scalar-relativistic LDA gives an isolated neutral Cr–Fe atom pair (lowest electronic state found, head-on collision, by centre-of-mass energy) (remark: not checked against measurements) an internuclear separation at closest approach for E = 1 eV of 1.351 Å, an internuclear separation at closest approach for E = 3 eV of 1.306 Å, an internuclear separation at closest approach for E = 10 eV of 1.208 Å, an internuclear separation at closest approach for E = 30 eV of 1.072 Å, an internuclear separation at closest approach for E = 100 eV of 0.878 Å and an internuclear separation at closest approach for E = 300 eV of 0.689 Å.
r²SCAN gives interstitial hydrogen in amorphous indium gallium zinc oxide (In:Ga:Zn = 2:1:2) (mean over O sites bonded to 1 Ga + 2 Zn) (remark: a learned potential made the glass; not checked against measurements) an energy referenced to the average over O sites, charge +1 of -0.13 eV.
a collision-limit estimate on r²SCAN-D4//PBE0-D3(BJ) with Lindemann falloff predicts that the gas-phase reaction CH2NCCH → CH2N + CHC (remark: not checked against measurements) has a log10 of the upper limit to the rate constant in s⁻¹ at 300 °C in 100 Pa of N2 of -22.1.
r²SCAN+rVV10 predicts that bis(ethylcyclopentadienyl)ruthenium adsorbed on a full inhibitor layer of pyridine (bound by pyridine → C5H4N* + ½ H2; 4.6 per nm²), less one molecule per cell, on bare (110) face of molybdenum (1.54 nm² cell) has a shortest distance from the molecule's Ru to an inhibitor's H of 3.08 Å, a h(Ru) of the precursor above the uppermost heavy atom of the unperturbed layer of 3.2 Å and a net Bader charge of the adsorbed molecule of 0.00 e.